Computed values

Formula	Symmetry	Functional	Remark	Result
CaRhIrGa2	No. 129	r2SCAN meta-GGA	-	plasma energy ħω_p 3.86 eV; square root of the mean-square Fermi velocity 5.55 ×10⁵ m/s; ρ0λ product 19.2 ×10⁻¹⁶ Ω m²; plasma frequency along the direction where it is lowest 2.81 eV; maximum plasma frequency 4.29 eV; product of bulk resistivity and mean free path (ρ0λ) along the optimal axis 15.7 ×10⁻¹⁶ Ω m²
Ni12ZnGe3	No. 123	r2SCAN meta-GGA	-	⟨q_Bader⟩(Ni) -0.08 e; ⟨q_Bader⟩(Zn) 0.32 e; ⟨q_Bader⟩(Ge) 0.22 e
Sr2CuTiSe5	No. 36	r2SCAN meta-GGA	-	principal component of the electric field gradient at the copper site -1.91 ×10²¹ V/m²; ηQ(Cu) 0.86; magnitude of CQ(Cu) 10.1 MHz; highest nuclear quadrupole resonance frequency of copper 5.66 MHz; principal component of the electric field gradient at the titanium site -3.61 ×10²¹ V/m²; ηQ(Ti) 0.18
K2PbTe3O12	No. 166	HSE06 hybrid DFT	-	calculated direct gap Eg^dir 2.44 eV; calculated SOC-corrected band gap 2.43 eV; calculated smallest direct gap including spin–orbit coupling (SOC) 2.45 eV
Au10Zn2Bi	No. 69	r2SCAN meta-GGA	-	minimum gold–zinc bond distance d_min 2.65 angstrom; nearest-neighbour Au–Au distance 2.80 angstrom; minimum gold–bismuth bond distance d_min 3.14 angstrom
Y4Pd3Ag	No. 25	r2SCAN meta-GGA	-	bare conduction-electron plasma energy Ep 4.16 eV; smallest principal value of unscreened ħω_p 3.10 eV; lowest bulk plasmon energy 11.72 eV; plasmonic quality factor −ε1/ε2 at 633 nm 0.26; fraction of incident sunlight absorbed by an opaque specimen 41 %; visible transmittance T_vis at a film thickness of 10 nm 34 %
AgTaO(SeO3)2	No. 63	r2SCAN+rVV10 shifted to the HSE06 gap	-	E_onset (direct absorption, α = 1/μm) 3.75 eV; calculated absorption threshold measured from the band-gap energy 0.05 eV; E_onset (direct absorption, α = 10/μm) 5.08 eV; direct absorption coefficient at 589 nm 0.00 per μm; ideal solar cell efficiency η (thickness L = 0.5 μm, direct absorption) 0.4 %
LaYNiCu	No. 216	r2SCAN meta-GGA	-	real part of the relative permittivity at 633 nm 0.59; imaginary permittivity ε″ at 633 nm 13
Rb2CaCdP2	No. 72	r2SCAN+rVV10	-	Rb 4p orbital occupancy per atom 6.0; Rb 4p-band center vs. VBM (occupied states) -11.82 eV; Cd 4d orbital occupancy per atom 10; Cd 4d-band center vs. VBM (occupied states) -8.05 eV; P 3p orbital occupancy per atom 4.8; P 3p-band center vs. VBM (occupied states) -1.09 eV
Ce2InBr8	No. 12	r2SCAN+U	-	Br 4p orbital occupancy per atom 5.3; Br 4p-band center vs. VBM (occupied states) -3.24 eV
CrCmO3	No. 62	r2SCAN+U	-	electron DOS effective mass 4.3 m₀; conduction band effective density of states Nc at 300 K 2.2e+20 per cm³; CB1–CB2 separation within the CBM spin channel 0.00 eV; hole effective mass mh* 6.6 m₀; hole density-of-states effective mass 10 m₀; effective valence band density of states (300 K) 8.3e+20 per cm³
C12H11N3OS	No. 2	r2SCAN+rVV10	-	electron DOS effective mass 2.7 m₀; conduction band effective density of states Nc at 300 K 1.1e+20 per cm³; energy separation between the two lowest conduction bands 0.10 eV; hole effective mass mh* 6.0 m₀; hole density-of-states effective mass 4.5 m₀; effective valence band density of states (300 K) 2.4e+20 per cm³
Cr5GeB2	No. 140	r2SCAN meta-GGA	-	heat of formation -0.18 eV per atom
Nb3AuN	Cmcm	r2SCAN meta-GGA	-	⟨q_Bader⟩(Nb) 1.14 e; ⟨q_Bader⟩(Au) -1.61 e; ⟨q_Bader⟩(N) -1.80 e
ZrZn11	No. 141	r2SCAN meta-GGA	-	reflectance at 450 nm 67 %; reflectance at 550 nm 63 %; reflectance at 633 nm 61 %; reflectance at 650 nm 60 %
C10H12Cl4MnN2	No. 2	r2SCAN+rVV10 shifted to the HSE06 gap	-	589 nm refractive index for polarization 39° off the c-axis 1.60; index of refraction at 34° to the b-axis for a wavelength of 589 nm 1.77; refractive index for 589 nm light polarised at an angle of 11° to the a-axis 1.80
NaAuC2	No. 123	r2SCAN shifted to the HSE06 gap	-	long-wavelength index of refraction 2.20; clamped-ion dielectric permittivity ε(∞) 4.82; index of refraction n for 589 nm light 2.37; long-wavelength birefringence 0.685; birefringence value (Δn) at λ = 589 nm 0.842; E_onset (direct absorption, α = 1/μm) 2.88 eV
U2OsAl3	No. 194	r2SCAN meta-GGA	-	bare conduction-electron plasma energy Ep 2.62 eV; smallest principal value of unscreened ħω_p 2.54 eV; lowest bulk plasmon energy 15.96 eV; fraction of incident sunlight absorbed by an opaque specimen 42 %; visible transmittance T_vis at a film thickness of 10 nm 15 %; width of the energy range where the principal components of Re ε differ in sign 0.00 eV
FrTlTe2	No. 140	HSE06 hybrid DFT	-	calculated direct gap Eg^dir 1.57 eV; calculated SOC-corrected band gap 0.59 eV; calculated smallest direct gap including spin–orbit coupling (SOC) 1.42 eV
Rb3Cu2HgF9	P-3m1	r2SCAN meta-GGA	-	minimum copper–fluorine bond distance d_min 2.00 angstrom; minimum mercury–fluorine bond distance d_min 2.29 angstrom; minimum rubidium–fluorine bond distance d_min 2.93 angstrom
ZrFe4P2	No. 136	r2SCAN meta-GGA	-	⟨q_Bader⟩(Zr) 1.70 e; ⟨q_Bader⟩(Fe) 0.22 e; ⟨q_Bader⟩(P) -1.29 e
Pd2Pt2Sn	C2/m	r2SCAN meta-GGA	-	second-order elastic constant C44 48.9 GPa; second-order elastic constant C55 36.7 GPa; second-order elastic constant C66 42.9 GPa; second-order elastic constant C15 -32.4 GPa; second-order elastic constant C25 5.0 GPa; second-order elastic constant C35 16.4 GPa
Pd8Ag	No. 139	r2SCAN meta-GGA	metallic, and in good metals electrons carry most of the heat	ratio of bulk modulus to shear modulus 3.33; longitudinal speed of sound 4.54 km s⁻¹; transverse wave speed cT 2.10 km s⁻¹; Debye velocity 2.37 km s⁻¹; Debye temperature 285 K; minimum lattice contribution to the thermal conductivity 0.79 W/(m K)
CuAs2F8	No. 12	r2SCAN+rVV10	-	cell volume per atom 15.1 Å3/atom